[DFT-PBEsol] Ge₄SSe₃, sheet: ionization potential (IP) = 4.35 eV
[HISS] Cd2OSe (Pnma): calculated widest band gap in the vicinity of the Fermi level = 0.954 eV, calculated occupied-unoccupied gap = 0.954 eV
[DFT-r2SCAN] cubic IrNiSi (110) (No. 216), 15.4 Å film: calculated energy band gap = 0.00 eV
[DFT-HSE06] CoTeMoO6 (P21212), sheet, 1 layer (remark: not the ground state): magnetization M = 0.33 μB/atom
[DFT-PBEsol] Ta₂AlC MAX phase, Zn replacing Al, 1 in 8: mean density of states in a window of roughly ±0.4 eV centred on EF = 0.318 states/eV per atom
[BEEF-vdW] rhombohedral CaIrGaAl (No. 160): mean density of states in a window of roughly ±0.2 eV centred on EF = 0.394 states/eV per atom, average band velocity magnitude at EF = 5.415 10⁵ m/s
[rVV10] monoclinic Sb₄SeTe₅ (No. 8): calculated occupied-unoccupied gap = 0.120 eV
[rMS-RPBEl] triclinic Cu₄Ge₂S₂TeSe₃ (No. 1): mean density of states in a window of roughly ±0.4 eV centred on EF = 0.263 states/eV per atom
[DFT-r2SCAN] monoclinic La₃YAu₄Ge₄ (No. 12): volume = 23.3 A^3/atom
[EV93] hexagonal RbAmCO₅ (No. 194) (remark: doubtful): mean density of states in a window of roughly ±0.4 eV centred on EF = 0.425 states/eV per atom, spin polarization around the Fermi energy = 100 %
[PET-OMat-S (machine-learned potential)] tetragonal MnAu₅In (No. 123), neutral Mn vacancy, 28-atom cell, from the pure elements: defect formation energy = 0.34 eV
[MACE-MPA-0 (machine-learned potential)] monoclinic BaZrSn₂O₇ (No. 5): volume = 16.9 A^3/atom